[r2SCAN+rVV10] TiGeO4 (Cmmm): energy of formation = -2.6 eV/atom
[r2SCAN+rVV10] BaPd4Bi12 (Im-3): energy of formation = -0.3 eV/atom